Simulation summary

Compound & System & Functional & Remark & Result \\
\hline
amorphous In-Ga-Zn oxide (In:Ga:Zn = 1:4:1) & Ga atom (bonded to 4 O at 1.81 to 1.89 Å) (the higher in coupling of 2 such), defect-free, quenched sample 8 & r2SCAN meta-GGA & such values missed their lab check; a learned potential made the glass & C_Q(⁷¹Ga) -16.6 MHz; quadrupolar asymmetry parameter η$_Q$ 0.34 \\
amorphous ternary oxide containing gallium and zinc in a mole ratio of 2 to 1 & Ga atom (bonded to 4 O at 1.79 to 1.89 Å), melt-quench model no. 6, without defects & r2SCAN meta-GGA & such values missed their lab check; a learned potential made the glass; the sign means little, as η is near 1 & C_Q(⁷¹Ga) 14.5 MHz; quadrupolar asymmetry parameter η$_Q$ 1 \\
amorphous ternary oxide containing gallium and zinc in a mole ratio of 1 to 2 & Ga atom (bonded to 4 O at 1.84 to 1.95 Å), melt-quench model no. 5, without defects & HSE06 on r²SCAN geometries & such values missed their lab check; a learned potential made the glass & C_Q(⁷¹Ga) 22.7 MHz \\
amorphous In-Ga-Zn oxide (In:Ga:Zn = 1:1:4) & Ga atom (bonded to 4 O at 1.85 to 1.90 Å), defect-free, quenched sample 5 & r2SCAN meta-GGA & such values missed their lab check; a learned potential made the glass; the sign means little, as η is near 1 & C_Q(⁷¹Ga) -10.5 MHz; quadrupolar asymmetry parameter η$_Q$ 0.95 \\
amorphous Ga2O3 & Ga atom (bonded to 4 O at 1.82 to 1.86 Å), defect-free, quenched sample 7 & HSE06 on r²SCAN geometries & such values missed their lab check; a learned potential made the glass; the sign means little, as η is near 1 & C_Q(⁷¹Ga) 11.3 MHz \\
amorphous In-Ga-Zn-O (In:Ga:Zn = 3:2:1) & Ga atom (bonded to 5 O at 1.86 to 2.02 Å), melt-quench model no. 7, without defects & HSE06 on r²SCAN geometries & such values missed their lab check; a learned potential made the glass & C_Q(⁷¹Ga) 15.1 MHz \\
amorphous In-Ga oxide (In:Ga = 1:1) & Ga atom (bonded to 5 O at 1.86 to 2.13 Å), defect-free, quenched sample 6 & HSE06 on r²SCAN geometries & such values missed their lab check; a learned potential made the glass & C_Q(⁷¹Ga) 12.4 MHz \\
amorphous ternary oxide containing indium and gallium in a mole ratio of 1 to 5 & Ga atom (bonded to 5 O at 1.90 to 1.99 Å), melt-quench model no. 6, without defects & HSE06 on r²SCAN geometries & such values missed their lab check; a learned potential made the glass; the sign means little, as η is near 1 & C_Q(⁷¹Ga) -10.9 MHz \\
amorphous In-Ga-Zn-O (In:Ga:Zn = 2:3:1) & Ga atom (bonded to 5 O; to 6 O without the defect; 2.70 Å from the defect) at interstitial H (charge -1; as a hydroxyl; nearest metals Ga at 2.4 Å, Ga at 2.5 Å, In at 2.6 Å, Ga at 2.7 Å and In at 2.9 Å) & r2SCAN meta-GGA & such values missed their lab check; a learned potential made the glass; it may ionize in a larger cell; metals trap two of the electrons, and in HSE06 such forms are almost never as stable as charge +1 & C_Q(⁷¹Ga) 23.7 MHz; quadrupolar asymmetry parameter η$_Q$ 0.85 \\
amorphous In-Ga-Zn oxide (In:Ga:Zn = 1:3:6) & Ga atom (bonded to 4 O; 3.68 Å from the defect) at an O vacancy with one H 2.4 Å away (charge -1; as H on metal; the missing O was bonded to 2 In, 1 Ga and 1 Zn; the metals nearest to the vacant site are In at 1.7 Å, Ga at 1.9 Å, Zn at 2.3 Å, In at 2.6 Å and Zn at 3.4 Å) & HSE06 on r²SCAN geometries & such values missed their lab check; a learned potential made the glass; it may ionize in a larger cell; metals trap two of the electrons, and in HSE06 such forms are almost never as stable as charge +1 & C_Q(⁷¹Ga) -14.9 MHz \\
amorphous ternary oxide containing gallium and zinc in a mole ratio of 1 to 1 & Ga atom (bonded to 4 O at 1.81 to 1.92 Å) (the 6th highest in coupling of 6 such), melt-quench model no. 3, without defects & r2SCAN meta-GGA & such values missed their lab check; a learned potential made the glass & C_Q(⁷¹Ga) -19.9 MHz; quadrupolar asymmetry parameter η$_Q$ 0.15 \\
amorphous In-Ga-Zn oxide (In:Ga:Zn = 1:2:1) & Ga atom (bonded to 5 O at 1.87 to 2.05 Å), defect-free, quenched sample 7 & HSE06 on r²SCAN geometries & such values missed their lab check; a learned potential made the glass & C_Q(⁷¹Ga) 9.4 MHz \\
amorphous In-Ga oxide (In:Ga = 1:2) & Ga atom (bonded to 4 O; 3.56 Å from the defect) at interstitial H (charge +1; as a hydroxyl; nearest metals Ga at 2.6 Å, Ga at 2.6 Å, Ga at 2.7 Å, Ga at 3.1 Å and In at 3.3 Å) & HSE06 on r²SCAN geometries & such values missed their lab check; a learned potential made the glass; includes a lasting rearrangement of the glass & C_Q(⁷¹Ga) -13.1 MHz \\
amorphous In-Ga-Zn-O (In:Ga:Zn = 1:3:2) & Ga atom (bonded to 4 O; 2.80 Å from the defect) at interstitial H (charge -1; as H on metal; nearest metals Zn at 1.8 Å, In at 2.0 Å, Zn at 2.6 Å, Ga at 2.8 Å and Ga at 2.9 Å) & r2SCAN meta-GGA & such values missed their lab check; a learned potential made the glass; usually not the lowest form at this charge & C_Q(⁷¹Ga) 5.9 MHz; quadrupolar asymmetry parameter η$_Q$ 0.59 \\
amorphous ternary oxide containing gallium and zinc in a mole ratio of 5 to 1 & Ga atom (bonded to 4 O; 3.67 Å from the defect) at an O vacancy (charge 0; the missing O was bonded to 3 Ga; nearest metals Ga at 1.6 Å, Ga at 1.7 Å, Ga at 2.3 Å, Ga at 3.2 Å and Ga at 3.3 Å) & HSE06 on r²SCAN geometries & such values missed their lab check; a learned potential made the glass; includes a lasting rearrangement of the glass & C_Q(⁷¹Ga) -27.7 MHz \\
amorphous In-Ga-Zn-O (In:Ga:Zn = 1:1:2) & Ga atom (bonded to 4 O at 1.82 to 1.88 Å), melt-quench model no. 7, without defects & r2SCAN meta-GGA & such values missed their lab check; a learned potential made the glass & C_Q(⁷¹Ga) 18.0 MHz; quadrupolar asymmetry parameter η$_Q$ 0.33 \\